{"compound": "Ti-doped Σ7 (21-30)[0001] symmetric tilt grain boundary of hcp Ru", "system": "Ru-site substitution, d = 2.3 Å from the GB plane, GB area per solute 0.61 nm²", "method": "DFT-r2SCAN", "remark": "this method missed its lab check", "segregation energy from a substitutional site in bulk Ru (negative if bound) [eV]": -0.36}